DFT results

crystal; space group; method; maximum phonon frequency [cm^-1]; zone-center wavenumber νLO of the highest longitudinal mode [cm^-1]; average phonon frequency ⟨ω⟩ [cm^-1]; Debye temperature from the mean lattice vibrational frequency [K]; width of the widest forbidden frequency range between phonon bands [cm^-1]; zero-point vibrational energy [meV/atom]
Ca2MgN2 (calcium magnesium nitride); P21/c; DFT (r2SCAN); 597; 597; 310; 595; 0; 57.7
RbUBr6 (rubidium hexabromouranate(V)); R-3; r2SCAN+rVV10; 230; 229; 94; 180; 74; 17.5